DFT results

Formula & Symmetry & Functional & Cell volume per atom [Å3/atom] \\
\hline
BaPbCr2O8 & I-4 & OFR2 & 14.6 \\